Calculated properties

With DFT-r2SCAN, we obtain for Pd2Mg4Ac in P42/mnm, no. 136 a density of 5.78 g/cm³, an energy above competing phases of -13 meV/atom, a cohesive energy of 3.19 eV/atom and a states at Fermi level of 0.46 per eV per atom. Calculations on AlGePo in P-3m1, no. 164 with r2SCAN+rVV10 yield a density of 5.47 g/cm³, an energy above competing phases of 15 meV/atom and a cohesive energy of 3.57 eV/atom. With DFT-r2SCAN, we obtain for Al3FeSc4 in P4/mmm, no. 123 a density of 3.54 g/cm³, an energy above competing phases of 35 meV/atom, a cohesive energy of 4.31 eV/atom and a states at Fermi level of 0.55 per eV per atom. With DFT (LDA), we obtain for La2Cu2Ag in Cmmm a density of 7.98 g/cm³ and a states at Fermi level of 0.67 per eV per atom. With DFT-r2SCAN, we obtain for cubic CdO2 a density of 6.39 g/cm³ and a cohesive energy of 2.92 eV/atom. Calculations on HgPm4Se3 in I4/mmm, no. 139 with DFT-r2SCAN yield a density of 7.80 g/cm³, an energy above competing phases of -2 meV/atom and a states at Fermi level of 0.34 per eV per atom. With r2SCAN+rVV10, we obtain for P4O6 in I-43m, no. 217 a density of 2.02 g/cm³, an energy above competing phases of 229 meV/atom and a cohesive energy of 4.72 eV/atom. When P4O6 (P21/m) is measured, the density is 2.135 g/cm³ (294 K, dilatometry) and the cohesive energy is 4393.7 kJ/mol (enthalpy of atomisation at 298.15 K). With DFT-r2SCAN, we obtain for Ga2Sc2Y2O in I4/mmm, no. 139 a density of 4.95 g/cm³, an energy above competing phases of -61 meV/atom, a cohesive energy of 5.01 eV/atom and a states at Fermi level of 0.21 per eV per atom. With vdW-DF3-opt2, we obtain for ZnSb4Te7 in P-3m1, no. 164 a density of 6.47 g/cm³ and an energy above competing phases of 35 meV/atom. Calculations on Sc4Co3Pt in Pmmm with DFT-r2SCAN yield a density of 7.09 g/cm³, an energy above competing phases of 9 meV/atom, a cohesive energy of 5.08 eV/atom and a states at Fermi level of 0.34 per eV per atom. Calculations on Y7MoNi8Bi8 in F-43m with DFT-r2SCAN yield a density of 9.00 g/cm³, an energy above competing phases of 109 meV/atom and a cohesive energy of 4.31 eV/atom. With DFT-r2SCAN, we obtain for ZnZr3O in Cmcm, no. 63 a density of 6.96 g/cm³, an energy above competing phases of -12 meV/atom, a cohesive energy of 5.61 eV/atom and a states at Fermi level of 0.63 per eV per atom.